According to HSE06 ΔSCF on r2SCAN geometries, the O atom (of those within 4 Å) whose 1s level changes most at an O vacancy holding one H (charge +1) in a-InGaZnO<sub>4</sub> at a low density of 4.75 g/cm³ (remark: not checked against measurements; a learned potential made the glass; some sites include a lasting rearrangement of the glass) has an O 1s ΔBE spread (1σ over 23 sites) of 0.37 eV.